Crystal  Functional  Remark  Result
amorphous B22Co63Zr15  r2SCAN  a learned potential made the glass  density 7.872 g/cm³; mean coordination 11.9; mean bond length 2.499 Å; formation energy -0.125 eV/atom
amorphous S14Sb40Se46  r2SCAN with HSE06's shift  a learned potential made the glass  refractive index at 1550 nm 3.135
non-crystalline Zn13.8Ge10.9W7.2Ga4.3O63.8  r2SCAN  a learned potential made the glass  static dielectric constant 10.6
amorphous Bi0.68Ti0.25Nb0.07O1.695  r2SCAN+rVV10  a learned potential made the glass  density 7.381 g/cm³; Young's modulus 56.8 GPa; mean coordination of the cations 5.48; mean bond length 2.191 Å; formation energy -2.02 eV/atom
amorphous As20S12Sb41Te27  r2SCAN with HSE06's shift  a learned potential made the glass; this method failed a lab check: Tauc gap, between like materials  calculated Tauc gap 0.514 eV
amorphous W0.6B0.4  r2SCAN  a learned potential made the glass  density 15.72 g/cm³; formation energy 0.0279 eV/atom
amorphous N0.4B0.34Si0.16C0.1 (mass density 3.008 g cm⁻³)  r2SCAN with HSE06's shift  a learned potential made the glass; this method failed a lab check: refractive index  refractive index at 633 nm 2.351
amorphous Ge25Se35Te40  r2SCAN  a learned potential made the glass  static dielectric constant 15.0